DFT results

HSE06 run on Ga2Al2BP5 (R3m) finished: computed band gap = 1.7 eV
r2SCAN+SOC run on Mo2Pd5Ir (Amm2), under +2.25% shear between [100] and [001] finished: computed band gap = 0.0 eV
DD-RSH-CAM run on Ba6BiSb2Br3 (C2/m) finished: computed band gap = 1.8 eV
LDA (VWN) run on Hf2Ir2BiSb (P-4m2) (remark: doubtful: the gap is so narrow that the bands may be crossed or inverted) finished: computed band gap = 0.1 eV
HSE06 run on MgSn2Se3 (P-3m1) (remark: doubtful) finished: computed band gap = 0.2 eV
HSE12 run on TaWMo (Amm2) finished: computed band gap = 0.0 eV
r2SCANh run on SrCaSc4O8 (F-43m) finished: computed band gap = 5.1 eV
vdW-DF2 run on HfMn4Zn (F-43m) finished: computed band gap = 0.0 eV
LDA run on Mg3N2 (P63/mmc) finished: computed band gap = 1.6 eV [experiment: Mg3N2 (anti-bixbyite, Ia-3): band gap 2.8 eV]
HSEsol run on In5NP2As2 (R3m), under 1 GPa pressure finished: computed band gap = 0.0 eV
HSE06 run on ordered K0.5Rb0.5AgSe (P4mm) finished: computed band gap = 1.4 eV
HSE12s run on bcc tantalum, under +4.5% shear between [110] and [001] finished: computed band gap = 0.0 eV [experiment: unstrained Ta (Im-3m): band gap 0 eV (a metal, no gap)]